Computed values

With DFT-LDA, we obtain for rocksalt MgO with 2 Mg replaced by Be in a supercell of 16 formula units (one quasi-random cell, (001) film clamped to the lattice of NbN, space group P1, pseudocubic axes a ≤ b) (remark: the same calculation in r2SCAN+rVV10 missed its lab check; r2SCAN+rVV10 missed a lab check of how strain shifts anatase's soft mode) a soft-mode frequency along a of 174 cm-1, a soft-mode frequency along b of 149 cm-1, a soft-mode frequency along c of 511 cm-1, a soft-mode share of the ionic permittivity along a of 0.15, a soft-mode share of the ionic permittivity along b of 0.13 and a soft-mode share of the ionic permittivity along c of 0.11. With transition-state theory on r2SCAN+rVV10, we obtain for the reaction [C4H11O2Si]* + Ru(tmm)(CO)3 → [C4H11O2Si]Ru(tmm)(CO)2* + CO (Ru(tmm)(CO)3 = tricarbonyl(trimethylenemethane)ruthenium) at a full inhibitor layer of butyltrihydroxysilane (bound by Si(nBu)(OH)3 + H* → SiC4H11O2* + H2O; 2.8 per nm²) on amorphous SiO₂ film surface with an areal OH density of 4.1/nm² (1.45 nm² cell, gas at 10 Pa) (remark: not checked against measurements; an unconfirmed saddle; one patch of a glass that a learned potential made; the separated products may be too high; the slab has a lower form; with estimated vibrations) a log10 of the net rate per site in s⁻¹, ignoring competing reactions (150 °C) of -14.5, a log10 of the net rate per site in s⁻¹, ignoring competing reactions (250 °C) of -12.1 and a log10 of the net rate per site in s⁻¹, ignoring competing reactions (350 °C) of -10.4. With HSE06 ΔSCF on r2SCAN+rVV10 geometries, we obtain for a C atom (in C6H18N3Si; bonded to 3 H and N; one of 6 alike) of reacted SiH(NMe2)3 (split into C6H18N3Si (on O) and H (on Ga)) on am-InGaZnO₄ with a surface OH concentration of 6.9 per nm² (coverage 0.86 per nm²) (remark: its lab check passed, but had no case like this; one small patch, and a learned potential made the glass; the surface is metastable, as it has a lower form; other products may be lower) a core-level C 1s binding energy (from the vacuum level of the adsorbate-free surface, calibrated to one measured line) of 290.78 eV. With HSE06 hybrid DFT, we obtain for the As-vacancy pair (As_Si–V_Si) in 4H-silicon carbide (4H polytype, charge -1, spin 1, on the quasi-cubic site of Si and the quasi-cubic site of Si, about C1 symmetry, nucleus: Si with 4 C at 1.83 to 1.90 Å, 4.92 Å from the atom with the most spin) a net spin on the atom (in its Voronoi cell) of 0.007 electrons, a net s spin on the atom (in its PAW sphere) of -0.004 electrons, a net p spin on the atom (in its PAW sphere) of -0.007 electrons and a net d spin on the atom (in its PAW sphere) of 0.011 electrons. With rev-vdW-DF2, we obtain for an ordered monolayer of the thiol C11H22S (R-SH → RS* + H*, R = undec-10-enyl, H* on a surface anion) on bare monoclinic HfO2(-111) (4.58 molecules per nm², 2 per cell) (remark: this kind of calculation missed its lab check; protons moved, so the layer isn't quite the equation's product) a monolayer thickness (from the uncoated surface's top atom to the molecules', not counting H) of 11.8 Å. Calculations on the N_O defect in a-In-Zn-O (In/Zn = 1/5) (at an O site originally bonded to Zn at 1.90 Å, Zn at 1.91 Å, Zn at 1.92 Å, In at 2.30 Å, Fermi level at the conduction band minimum, against ½N2 and ½O2) with DD-PBE0 (remark: a learned potential made the glass; not checked against measurements, and a related check on crystals missed; one site in one model; may include the glass's own relaxation) yield a formation energy (charge +1) of 6.07 eV and a formation energy (charge -1) of 3.68 eV. With optB88-vdW//r2SCAN+rVV10, we obtain for (dimethylamino)trimethylsilane adsorbed on hydroxylated m-ZrO₂(-111) surface (4.5 bridging OH/nm²) (1.33 nm² cell) (remark: not checked against measurements; includes a rearrangement of the surface) a molecular adsorption energy (negative if bound) of -1.16 eV. Calculations on AlF₃ on the (111) surface of rhodium with RPBE//rev-vdW-DF2 (remark: the same calculation in rev-vdW-DF2 missed its lab check) yield an adsorption energy (negative if bound) of -0.56 eV and a formation energy (against Al(s), HF(g) and H2(g)) of -4.07 eV. With RPBE at r2SCAN's lattice, we obtain for the C-P pair (C_Si–P_Si) in β-silicon nitride (charge +1, Cs symmetry) a mean distance from C to 3 N neighbours (for the defect's C) of 1.401 Å and a bond length P-N (the shortest at the defect) of 1.558 Å. Calculations on a single Al adatom at an A step (with a square microfacet) of Pt(111) with transition-state theory on RPBE with PBEsol's prefactor (remark: the same calculation in r2SCAN+rVV10 missed its lab check on barriers; the prefactor is assumed, and may be tenfold off) yield a rate per path of descending the step by exchange (25 °C) of 7.2e+09 s⁻¹, a rate per path of descending the step by exchange (100 °C) of 2.6e+10 s⁻¹ and a rate per path of descending the step by exchange (250 °C) of 1.1e+11 s⁻¹. Calculations on the CuCl + CuCl fragmentation channel of gas-phase (CuCl)2 with PBE0-D3(BJ)//ωB97X-D3(BJ) (remark: not checked against measurements) yield a bond dissociation energy at 0 K of 2.20 eV. Calculations on vacancy-mediated migration of Ru in niobium carbide [Fm-3m, cubic] (on C's site, paired with a vacancy of C) with RPBE on r2SCAN geometries (remark: not checked against measurements; the ideal crystal is unstable in this method) yield a solute-vacancy binding energy (positive if they attract) of 0.04 eV. With r2SCAN+rVV10 on rescaled rev-vdW-DF2 geometries, we obtain for I in place of one Si atom in the top plane of the Si-terminated C49-TiSi2(021) surface (axes a < c < b, I relaxes off the site) (remark: the same calculation in rev-vdW-DF2 missed its lab check on pure metals; the real surface would probably be partly covered by its own adatoms) a substitution energy (I taken from gaseous HI minus ½ H2, Si returned to solid Si) of -1.85 eV and a segregation energy (from the like site 5.4 Å deep, negative if this site is favored) of -5.53 eV. With r2SCAN-D4//PBE0-D3(BJ), we obtain for the gas-phase reaction BH2(NHMe) → BH2 + NHMe (remark: not checked against measurements) a bond dissociation enthalpy at 298 K of 545.3 kJ/mol. Calculations on a Zn atom (bonded to 4 O; 2.30 Å from the defect) at interstitial H (charge +1; as a hydroxyl; nearest metals Zn at 2.3 Å, Zn at 2.4 Å, In at 2.7 Å, In at 2.8 Å and Ga at 2.9 Å) in non-crystalline In–Ga–Zn oxide with [In]:[Ga]:[Zn] = 4:2:3 with LAK on r2SCAN geometries (remark: such values missed their lab check; a learned potential made the glass; the structure isn't a minimum in HSE06; includes a lasting rearrangement of the glass) yield a quadrupole coupling C_Q of ⁶⁷Zn of 12.5 MHz. With CCSD(T)//PBE0-D3(BJ), we obtain for the gas-phase reaction SbCl2I → SbCl2 + I a bond dissociation enthalpy at 298 K of 205.8 kJ/mol. With CCSD(T) with measured sublimation enthalpies and rev-vdW-DF2's formation energy of the solid, we obtain for the reaction Ni(tmeda)Cl2(g) + 2/3 Si3H8(g) → NiSi(s) + tmeda(g) + SiCl2(g) + 8/3 H2(g) (tmeda: tetramethylethylenediamine) a reaction enthalpy at 298 K of -0.01 eV. With ωB97X-D3(BJ), we obtain for the reactant-complex minimum on the gas-phase potential energy surface for the oxidative addition Co(CH₂CHCH₂)(CO)₂ + Si₂H₆ → Co(CH₂CHCH₂)(SiH₃)₂(CO)₂ (singlet) a Si-Si distance (bond that the reaction breaks) of 2.33 Å, a Si-Si Mayer bond order (bond that the reaction breaks) of 0.92, a Co-Si distance (shorter bond that the reaction forms) of 2.30 Å, a Co-Si Mayer bond order (shorter bond that the reaction forms) of 0.65, a Co-Si distance (longer bond that the reaction forms) of 3.72 Å and a Co-Si Mayer bond order (longer bond that the reaction forms) of 0.05. With optB88-vdW//rev-vdW-DF2, we obtain for the reaction Co(acac)3* → Co(CH3C(O)CHC(CH2)O)(acac)2* + H* on Co/Si-terminated CoSi(100) (acac: acetylacetonate) (remark: this method puts whole depositions too far uphill) a reaction energy (each species adsorbed separately) of -1.14 eV. With harmonic transition-state theory on r2SCAN+rVV10//rev-vdW-DF2, we obtain for C₂H₄_ad → CH₂CH_ad + H_ad on IrSi (011) (Si-terminated, axes b < a < c) (remark: the same calculation in rev-vdW-DF2 missed its lab check on barriers) a log10 of the forward rate constant in s⁻¹ (200 °C) of 5.7, a log10 of the forward rate constant in s⁻¹ (300 °C) of 6.9, a log10 of the forward rate constant in s⁻¹ (400 °C) of 7.8, a log10 of the backward rate constant in s⁻¹ (300 °C, per site at unit coverages) of 6.1 and a log10 of the reaction probability per collision from the gas (300 °C) of 0.0. With ωB97M-V/SMD//B3LYP-D4 with no outer waters, we obtain for the ligand exchange reaction [Ni(NH₂OH)₂(H₂O)₄]²⁺ + NH₂OH → [Ni(NH₂OH)₃(H₂O)₃]²⁺ + H₂O in water (ligand, in any protonation state: hydroxylamine) (remark: this method missed its lab check; the method's mean absolute error on like measurements is 8.1 log units) a log10 of the binding constant at 25 °C of 2.6 and a standard Gibbs energy of reaction at 25 °C of -14.6 kJ/mol. With r2SCAN+rVV10//rev-vdW-DF2, we obtain for CCHCHO adsorbed on Co(0001) (remark: the same calculation in rev-vdW-DF2 missed its lab check) a formation energy (against CH4(g), H2O(g) and H2(g)) of 4.28 eV. Calculations on CN adsorbed on Si-terminated tetragonal MoSi₂(112) (1.24 nm² cell) with rev-vdW-DF2 (remark: not checked against measurements) yield a mean formation energy per adsorbate (0.8 per nm², against CH4(g), NH3(g) and H2(g)) of 2.32 eV, a mean formation energy per adsorbate (3.2 per nm², against CH4(g), NH3(g) and H2(g)) of 2.50 eV and a mean formation energy per adsorbate (4.8 per nm², against CH4(g), NH3(g) and H2(g)) of 2.56 eV. Calculations on the reaction HF + Al(OH)₂(NHAl(OH)₂(H₂O))(H₂O) → Al(OH)₂(NH₂)(H₂O) + AlF(OH)₂(H₂O) in water (undissociated molecules at 1 mol/L in pure water, no explicit solvent) with PBE0-D3(BJ)/SMD//B3LYP-D4 (remark: checked against only a few measurements; the continuum hydrates HF too weakly) yield a Gibbs energy of reaction at 25 °C of -82.6 kJ/mol.